alpha-tungsten carbide, +1.2% uniaxial strain parallel to [1-100] | GGA-PBEsol | density of states N(E) averaged over approximately E_F ± 0.2 eV 0.149 states/eV per atom | E_strain 2.623 meV per atom | uniaxial stress (tension positive) 7.349 GPa | mean Fermi velocity ⟨v_F⟩ 5.234 10⁵ m/s
Mn6 S3 Se1 Te2 [Cm], in the Zn6S3SeTe2 lattice | GGA-PBEsol (remark: doubtful: the cells may differ in a second way, such as a distortion that only some of them made, so their differences needn't come from the stated change) | density of states N(E) averaged over approximately E_F ± 0.4 eV 0.722 states/eV per atom | electron spin polarization in an energy window around E_F -23.79 % | largest atomic spin magnetic moment 3.869 Bohr magnetons
2H-BaNiO3 [P63/mmc], +2% biaxial strain in the (11-20) plane, other dimensions held | HSE | calculated E_g 3.17 eV
F2 N2 O6 Ti1 [P-3m1] | HSE06+D3 | V/N 11.0 Å³ per atom
CsScS2 [P63/mmc], at 0.5 GPa | HSE | calculated minimum direct energy gap 3.612 eV
Ge2 Mo2 Si4 W1 [C2/m] | r²SCAN | a 12.56 Å | b lattice parameter 3.248 Å | unit-cell edge length c 7.932 Å | density 8.377 g/cm^3 | mean NN distance 2.596 Å | β angle of the conventional unit cell 129.1 deg
Co2 Ru1 Ta1 [P4/mmm], ε = +2.4% along [100], all other strain components zero | BEEF-vdW (remark: without LO-TO splitting) | top zone-centre optical mode 222 cm-1
Li2CdSn [F-43m], on the lattice of Li2MgSn | GGA-PBEsol | bulk modulus B_0 41 GPa
Ga1 Ge2 Pt8 [Immm] | PET-OMat-S (machine-learned potential) (remark: without LO-TO splitting) | top zone-centre optical mode 205 cm-1
Nb1 S2 Se2 Ta1 [C2/m] | HSE06+D3(BJ) (remark: doubtful: it includes the strain energy of another functional's geometry) | enthalpy of formation -1.05 eV atom⁻¹
C1 Si3 Sn6 [I-4m2] | BLYP (remark: doubtful) | density of states N(E) averaged over approximately E_F ± 0.2 eV 0.183 states/eV per atom
Co3 Mo1 Si4 [R3], (10-10)-plane biaxial strain: -3% | MACE-MPA-0 (machine-learned potential) | E_strain 26.68 meV per atom | mean in-plane stress (negative in compression) -12.34 GPa
PtAg3 [Pm-3m], at 12 GPa | GGA-PBEsol (remark: doubtful: the k-mesh, or the interpolation on it, may be too coarse) | density of states N(E) averaged over approximately E_F ± 0.2 eV 0.308 states/eV per atom | mean Fermi velocity ⟨v_F⟩ 7.982 10⁵ m/s
BiVO4 (BVO) [Cmcm] | GGA-PBEsol | electron effective mass m* 0.99 m0
NbPt3 [Pm-3m], -1.5% uniaxial strain along [001] | GGA-PBEsol | density of states N(E) averaged over approximately E_F ± 0.2 eV 1.330 states/eV per atom | mean Fermi velocity ⟨v_F⟩ 2.563 10⁵ m/s | E_strain 2.321 meV per atom | uniaxial stress (tension positive) -3.193 GPa
Hf1 Mg4 Zr1 [Immm] | r²SCAN | V/N 21.8 Å³ per atom